formula; system; theory; remark; result
bare W(110); "bis(cyclopentadienyl)dimethylhafnium adsorbed on a full inhibitor layer of butanethiol (bound by BuSH → C4H9* + S* + ½ H2; 2.7 per nm²), less one molecule per cell,, 1.48 nm² cell, gas at 10 Pa"; transition-state theory on optB88-vdW//r2SCAN+rVV10; "not checked against measurements; with estimated vibrations"; log10 θ_mol,eq (fractional, non-reactive) at 250 °C -2.0
the gas-phase dissociation SeO2(OH) → SeO(OH) + O; -; PBE0-D3(BJ)//ωB97X-D3(BJ); not checked against measurements; bond cleavage energy at 0 K 2.53 eV
short-circuited Al/PbZr0.5Ti0.5O3/Al heterostructure (tetragonal P4mm film, all layers (001)-oriented); 17 cation planes thick, ending in (Zr,Ti)O2, ordered alloy, fcc Al strained to fit the film, abrupt single-domain model, at the interface that the polarization points toward; r2SCAN+rVV10; not checked against measurements; "areal density of Ti(film)–Al(electrode) contacts 12.6 per nm²; closest Ti(film)···Al(electrode) contact 3.13 angstrom; average Ti(film)–Al(electrode) bond length 3.13 angstrom; areal density of Zr(film)–Al(electrode) contacts 12.6 per nm²; closest Zr(film)···Al(electrode) contact 3.17 angstrom; average Zr(film)–Al(electrode) bond length 3.17 angstrom"
amorphous SiO2 with an OH coverage of 4.1 nm⁻²; etch step (*O)3Si(OH) + SF4(g) → (*O)3SiF + SF3(OH)(g) (SF4 replacing OH), at a site where one Si atom starts bonded to O at 1.59, O at 1.61, O at 1.64, O at 1.65 Å, 1.45 nm² cell; r2SCAN+rVV10; "not checked against measurements; one patch of a glass that a learned potential made; one site of one small amorphous model; the surface is metastable, as it has a lower form"; "reactant adsorption energy before reaction (negative means binding) -0.54 eV; ΔE_r from isolated reactants to desorbed products -0.38 eV; best-site net reaction energy including product desorption, relative to the separated reactants -0.57 eV; final-state energy before desorption, relative to the separated reactants -0.66 eV"
reaction MoO2Br2(g) + 10 SiH3Cl(g) → MoSi2(s) + SiBr2(g) + 5 SiCl2(g) + 2 SiO(g) + 15 H2(g); -; optB88-vdW//rev-vdW-DF2; this method missed its lab check, putting depositions too far uphill; "electronic energy of reaction 8.39 eV; Gibbs reaction energy at 200 °C, all gases at 1 bar each 0.62 eV; Gibbs reaction energy at 300 °C, all gases at 1 bar each -0.82 eV; Gibbs reaction energy at 400 °C, all gases at 1 bar each -2.28 eV"
amorphous multicomponent oxide with In, Ga and Zn cations in a mole ratio of 3:1:1; "O atom (bonded to 2 In and 1 Ga; 3.20 Å from the defect) at an O vacancy (charge 0; the missing O was bonded to 2 In and 1 Zn; nearest metals In at 2.0 Å, Zn at 2.1 Å, In at 2.6 Å, In at 2.7 Å and Ga at 3.4 Å)"; LAK on r2SCAN geometries; "such values missed their lab check; a learned potential made the glass; it may ionize in a larger cell"; C_Q(¹⁷O) 4.34 MHz
gas-phase dissociative ionization e⁻ + tfac → CH3C(O)CHCCF3 + O⁺ + 2 e⁻; parent molecule: the neutral radical of the trifluoroacetylacetonato ligand; B2GP-PLYP-D3(BJ)//ωB97X-D3(BJ); not checked against measurements; E_th (thermochemical, 0 K) 18.96 eV
splitting of Mo(C6H6)(CO)* into co-products Mo(CO)* and C6H6* on the (110) face of molybdenum; -; r2SCAN+rVV10//rev-vdW-DF2; "this method puts whole depositions too far uphill; close to its periodic image, so may depend on the cell's size"; energy of reaction with all species adsorbed separately 0.50 eV